Simulation summary

Compound & System & Method & Remark & Result \\
\hline
bilayer of BiTeBr (Te-Bi-Br from the bottom) in AbC BcA stacking & sites lettered from the bottom, anions in capitals & rev-vdW-DF2 & not checked against measurements & electrostatic potential step Δφ across the slab (vacuum above minus below) -1544.6 mV; interlayer shear mode frequency in the rigid-layer approximation 10.9 cm^-1; interlayer breathing mode frequency in the rigid-layer approximation 22.0 cm^-1 \\
a parallel bilayer of GaSe-type InS on SnSe2 in AbC BccB stacking & sites lettered from the bottom, anions in capitals, strained to a common lattice & HSE06-D3(BJ) on r2SCAN+rVV10 geometries & not checked against measurements & electrostatic potential step Δφ across the slab (vacuum above minus below) -8.0 mV \\
a 4-layer stack of GaS in AbbA CaaC AccA CbbC stacking & sites lettered from the bottom, anions in capitals & HSE06-D3(BJ) on r2SCAN+rVV10 geometries & not checked against measurements & electrostatic potential step Δφ across the slab (vacuum above minus below) 0.0 mV; perpendicular 2D polarization P$_⊥$ (positive from bottom to top) 0.000 pC/m \\
bilayer of GaSe-type GaInS2 (S-Ga-In-S from the bottom) in AbbA CbbC stacking & sites lettered from the bottom, anions in capitals & HSE06-D3(BJ) on r2SCAN+rVV10 geometries & not checked against measurements & electrostatic potential step Δφ across the slab (vacuum above minus below) -836.8 mV \\
bilayer of GaSe-type GaInSe2 (Se-Ga-In-Se from the bottom) on SnSe2 in AbC AccA stacking & sites lettered from the bottom, anions in capitals, strained to a common lattice & HSE06-D3(BJ) on r2SCAN+rVV10 geometries & not checked against measurements & electrostatic potential step Δφ across the slab (vacuum above minus below) -220.8 mV \\
an antiparallel bilayer of GaSe-type AlS on PtS2 midway between AbC AccA and AbC BaaB stacking & sites lettered from the bottom, anions in capitals, strained to a common lattice & HSE06-D3(BJ) on r2SCAN+rVV10 geometries & not checked against measurements & electrostatic potential step Δφ across the slab (vacuum above minus below) 101.9 mV \\
bilayer of GaSe-type Ga2SSe (Se-Ga-Ga-S from the bottom) on HfS2 in AbC AccA stacking & sites lettered from the bottom, anions in capitals, strained to a common lattice & HSE06-D3(BJ) on r2SCAN+rVV10 geometries & not checked against measurements & electrostatic potential step Δφ across the slab (vacuum above minus below) -199.7 mV \\
5-layer MoSe$_2$ slab with layer sequence AbA, CaC, BcB, CaC, AbA, listed from the bottom & sites lettered from the bottom, anions in capitals & HSE06-D3(BJ) on r2SCAN+rVV10 geometries & not checked against measurements & electrostatic potential step Δφ across the slab (vacuum above minus below) 0.0 mV; perpendicular 2D polarization P$_⊥$ (positive from bottom to top) 0.000 pC/m \\
bilayer of BiTeCl (Te-Bi-Cl from the bottom) in AbC CbA stacking & sites lettered from the bottom, anions in capitals & rev-vdW-DF2 & not checked against measurements & electrostatic potential step Δφ across the slab (vacuum above minus below) -2006.6 mV \\
antiparallel MgBr$_2$/HfSe$_2$ heterobilayer with AbC AcB stacking (MgBr$_2$ on top) & sites lettered from the bottom, anions in capitals, strained to a common lattice & HSE06-D3(BJ) on r2SCAN+rVV10 geometries & not checked against measurements & electrostatic potential step Δφ across the slab (vacuum above minus below) 86.0 mV \\
ZrSSe (S/Zr/Se, bottom to top) atop monolayer SnSe$_2$, AbC BaC stacking & sites lettered from the bottom, anions in capitals, strained to a common lattice & HSE06-D3(BJ) on r2SCAN+rVV10 geometries & not checked against measurements & electrostatic potential step Δφ across the slab (vacuum above minus below) -85.7 mV \\
bilayer of ZrSSe (Se-Zr-S from the bottom) on ZrSSe (S-Zr-Se from the bottom) in AbC AcB stacking & sites lettered from the bottom, anions in capitals & HSE06-D3(BJ) on r2SCAN+rVV10 geometries & not checked against measurements & electrostatic potential step Δφ across the slab (vacuum above minus below) 62.4 mV \\
antiparallel bilayer of CdI2-type ZnCl2 on GaS midway between AbbA BaC and AbbA CbA stacking & sites lettered from the bottom, anions in capitals, strained to a common lattice & HSE06-D3(BJ) on r2SCAN+rVV10 geometries & not checked against measurements & electrostatic potential step Δφ across the slab (vacuum above minus below) 63.6 mV \\
a bilayer of GaSe-type GaInS2 (S-Ga-In-S from the bottom) on SnS2 in AbC AbbA stacking & sites lettered from the bottom, anions in capitals, strained to a common lattice & rev-vdW-DF2 in Quantum ESPRESSO on VASP's geometries & not checked against measurements; a Janus layer's step is sensitive to this code's pseudopotentials & electrostatic potential step Δφ across the slab (vacuum above minus below) -261.2 mV \\
bilayer of GaSe-type GaInS2 (S-In-Ga-S from the bottom) on SnSe2 in AbC AccA stacking & sites lettered from the bottom, anions in capitals, strained to a common lattice & HSE06-D3(BJ) on r2SCAN+rVV10 geometries & not checked against measurements & electrostatic potential step Δφ across the slab (vacuum above minus below) 351.1 mV \\
bilayer of GaSe-type In2SSe (S-In-In-Se from the bottom) on InSe midway between AbbA BaaB and AbbA CbbC stacking & sites lettered from the bottom, anions in capitals, strained to a common lattice & HSE06-D3(BJ) on r2SCAN+rVV10 geometries & not checked against measurements & electrostatic potential step Δφ across the slab (vacuum above minus below) 159.5 mV \\
ZrSSe (S-Zr-Se from the top) on ZrSe$_2$ in the AbC BcA stacking & sites lettered from the bottom, anions in capitals, strained to a common lattice & rev-vdW-DF2 & not checked against measurements & electrostatic potential step Δφ across the slab (vacuum above minus below) 50.6 mV; interlayer shear mode frequency in the rigid-layer approximation 10.1 cm^-1; interlayer breathing mode frequency in the rigid-layer approximation 32.7 cm^-1 \\
SnSSe (S/Sn/Se, bottom to top) atop monolayer SnS$_2$, AbC AcB stacking & sites lettered from the bottom, anions in capitals, strained to a common lattice & rev-vdW-DF2 & not checked against measurements & electrostatic potential step Δφ across the slab (vacuum above minus below) 355.1 mV; interlayer shear mode frequency in the rigid-layer approximation 19.4 cm^-1; interlayer breathing mode frequency in the rigid-layer approximation 30.5 cm^-1 \\